DFT results

methylated amorphous SiO₂ with 2.8 Si-CH₃/nm² and 1.4 OH/nm² (model of SiOCH), reaction O-H* + Si3H8 → O-SiH(SiH3)2* + H2, slab cell with a surface area of 1.45 nm² | rev-vdW-DF2//r2SCAN+rVV10 (remark: not checked against measurements; one patch of a glass that a learned potential made; the slab may have a lower form) | ΔEr for forming the adsorbed products from the non-interacting reactants -1.02 eV | reaction energy between isolated reactants and isolated products -0.96 eV | desorption energy of the gaseous by-product 0.06 eV
Al(CH₃)I₂* → Al(CH₃)I* + I* step on the Al-terminated γ-TiAl(110) slab | RPBE//rev-vdW-DF2 (remark: this method puts whole depositions too far uphill) | energy of reaction with all species adsorbed separately -0.07 eV
dissociation of adsorbed O₂ into 2 O adatoms on Rh(111) at an acetylacetonate coverage of 1.3 nm⁻², 1.57 nm² cell, acac: acetylacetonate | optB88-vdW//rev-vdW-DF2 (remark: not checked against measurements) | energy of reaction with all species adsorbed separately -2.65 eV
Mo (110), bare, reaction MoOF4 → MoOF3* + F* at a full inhibitor layer of bis(dimethylamino)dimethylsilane (bound by SiMe2(NMe2)2 → SiC6H17N2* + ½ H2; 2.0 per nm²), slab cell with a surface area of 1.54 nm² | optB88-vdW//r2SCAN+rVV10 (remark: not checked against measurements; the inhibitors move aside, over an unknown barrier) | ΔEr for forming the adsorbed products from the non-interacting reactants -3.75 eV
amorphous Al₂O₃ with 7.2 OH per 100 Å² of surface, reaction O-H* + MoCl5 → O-MoCl4* + HCl at a full inhibitor layer of iodoethane (bound by EtI + H* → C2H5* + HI; 4.5 per nm²), slab cell with a surface area of 1.11 nm² | HSE06-D3(BJ)//r2SCAN+rVV10 (remark: not checked against measurements; one patch of a glass that a learned potential made; the slab has a lower form) | reaction energy between isolated reactants and isolated products -0.87 eV
amorphous phase of ZrO₂, reaction Zr-O + HCl → Zr-Cl + H-O of one molecule with one Zr-O bond, single site chosen for a low-energy TS and product: bond length 1.94 Å, Zr under attack bound to 6 O, departing O bound to 2 Zr with a bond angle of 150° | PBE0-D3(BJ) on r2SCAN+rVV10 geometries (remark: the same calculation in r2SCAN+rVV10 missed its lab check on reaction energies; a learned potential made the glass; other bonds change too; the search is unsure in glasses with a metal; the molecule falls apart with no barrier; includes a lasting rearrangement of the glass) | reaction energy relative to the gas-phase molecule and the pristine glass (negative = exothermic) -0.58 eV
the reaction Ni(iPr-dad)2* → Ni(CH3CH(CH2)NCHCHNCH(CH3)CH3)(iPr-dad)* + H* on Ni-terminated δ-Ni2Si(100) (axes b < a < c), iPr-dad: 1,4-diisopropyl-1,4-diazabutadiene | r2SCAN+rVV10//rev-vdW-DF2 (remark: this method puts whole depositions too far uphill; may include the slab's own magnetism) | energy of reaction with all species adsorbed separately -0.75 eV
the reaction AlH(Me-amd)* → AlH* + Me-amd* on Ru(0001), Me-amd: N,N'-dimethylacetamidinate | optB88-vdW//rev-vdW-DF2 (remark: this method puts whole depositions too far uphill) | energy of reaction with all species adsorbed separately 0.41 eV
otherwise H-covered Si(001)-(2×1) with SB steps (nonrebonded), reaction Cl* + H* → HCl(g) (recombinative desorption) at two neighbouring atoms of a step's edge (Si-Cl and Ge-H), lateral cell area of 4.73 nm² | HSE06-D3(BJ)//r2SCAN+rVV10 (remark: not checked against measurements; a state with two lone dangling bonds may have a lower, spin-polarized form; its electronic state is in doubt) | ΔE_rxn (separated products) 2.86 eV
dissociation of adsorbed Ir(CH₂CHCCH₂) into Ir* and CH₂CHCCH₂* on Ir(111) | RPBE//rev-vdW-DF2 (remark: this method puts whole depositions too far uphill) | energy of reaction with all species adsorbed separately 0.15 eV
W(110) with a terrace Br coverage of 3.5 nm⁻², etch step *WBr3 + *Br → WBr4(g) (the W is an adatom, and takes Br from the terrace), A = 1.13 nm² per surface cell | RPBE//r2SCAN+rVV10 (remark: not checked against measurements; the initial surface has a lower form; the open-shell product is less sure) | reaction energy including product desorption 3.96 eV
clean TiN(100), reaction InMe3 → InMe2* + Me* (InMe3 = trimethylindium), slab cell with a surface area of 1.16 nm² | rev-vdW-DF2//r2SCAN+rVV10 (remark: not checked against measurements) | ΔE_rxn (separated reactants → adsorbed products, surface annealed) -0.82 eV
I detachment step Al(N(CH₃)₂)3I(ad) → Al(N(CH₃)₂)3(ad) + I(ad) on the Al-terminated theta-CuAl₂(001) slab | RPBE//rev-vdW-DF2 (remark: this method puts whole depositions too far uphill) | energy of reaction with all species adsorbed separately -0.22 eV
bond scission in SiF₂I₂* yielding SiFI₂* + F* on hexagonal MoSi₂(10-11) terminated by Si atoms | optB88-vdW//rev-vdW-DF2 (remark: not checked against measurements; an adsorbate has partly split) | energy of reaction with all species adsorbed separately -0.58 eV
cleavage of adsorbed cyclo[CH(SiCl₃)CHCHCHCH] into adsorbed cyclopentadienyl and adsorbed SiCl₃ on the mixed Ni/Si-terminated NiSi(111) surface | rev-vdW-DF2 (remark: not checked against measurements) | energy of reaction with all species adsorbed separately -0.76 eV
amorphous Si₃N₄, surface groups: 4.3 NH₂/nm² + 4.3 NH/nm², reaction ZrCl4 → ZrCl3* + Cl*, slab cell with a surface area of 1.16 nm² | HSE06-D3(BJ)//r2SCAN+rVV10 (remark: not checked against measurements; its edge-sharing tetrahedra may be unusually reactive; one patch of a glass that a learned potential made; other bonds change too; the slab has a lower form) | ΔEr for forming the adsorbed products from the non-interacting reactants -2.26 eV
reaction Al(C2H5)2(Cp)* → Al(C2H5)2* + (Cp)* on Al/Rh-terminated RhAl(110) | r2SCAN+rVV10//rev-vdW-DF2 (remark: this method puts whole depositions too far uphill) | energy of reaction with all species adsorbed separately 0.19 eV
amorphous HfO2 with 6.7 OH per nm², reaction PhSH → SPh* + H* (by S-H scission; PhSH = benzenethiol), 1.19 nm² cell | ωB97M-V//r2SCAN+rVV10 (remark: not checked against measurements; one patch of a glass that a learned potential made) | ΔEr for forming the adsorbed products from the non-interacting reactants -0.99 eV
bare Cu(111), reaction Ru(tmm)(CO)3 → Ru(tmm)(CO)2* + CO* (Ru(tmm)(CO)3 = tricarbonyl(trimethylenemethane)ruthenium) at a full inhibitor layer of ethanol (bound by EtOH → C2H5O* + ½ H2; 4.7 per nm²), 1.48 nm² cell | r2SCAN+rVV10 (remark: not checked against measurements; the inhibitors move aside, over an unknown barrier) | ΔEr for forming the adsorbed products from the non-interacting reactants 0.19 eV
surface reaction Al(CH₃)₃Br(ads) + ScBr₂(ads) → Al(CH₃)₂Br(ads) + Sc(CH₃)Br₂(ads) on Al/Sc-terminated Al₃Sc(111) | r2SCAN+rVV10//rev-vdW-DF2 (remark: this method puts whole depositions too far uphill; an adsorbate has partly split) | energy of reaction with all species adsorbed separately -0.67 eV
reaction WBr₅* + SiI₃* → WBr₄* + SiBrI₃* on the Si-terminated tetragonal WSi₂(112) surface | optB88-vdW//rev-vdW-DF2 (remark: this method puts whole depositions too far uphill; the surface itself rearranges; an adsorbate has partly split) | energy of reaction with all species adsorbed separately -0.25 eV
the reaction MoOCl4* → MoCl4* + O* on Si-terminated Mo3Si(110) | r2SCAN+rVV10//rev-vdW-DF2 (remark: this method puts whole depositions too far uphill) | energy of reaction with all species adsorbed separately -0.05 eV
the reaction Ta(N(CH3)2)2* → Ta(CH3NCH2)(N(CH3)2)* + H* on N-terminated ε-TaN(10-11) | RPBE//rev-vdW-DF2 (remark: this method puts whole depositions too far uphill) | energy of reaction with all species adsorbed separately -0.63 eV